triclinic NiBa2Ge2P5 (P-1) | r²SCAN (remark: the magnetic order is undecided) | magnetic moment per atom 0.0 μB/atom
tetragonal WCuO3 (P4mm) | r²SCAN | magnetic moment per atom 0.0 μB/atom